When a neutral Ge-on-C antisite in Si2CGe (R3m) (28-atom cell, from the pure elements) is calculated with DFT-LDA (remark: doubtful), the formation energy is -0.08 eV.